Simulation summary

Compound, Space group, System, Method, Theoretical band gap [eV]
Ge3 Pb1 Si1, "Imm2, No. 44", +1.5% uniaxial strain along [010], HSE06, 0.0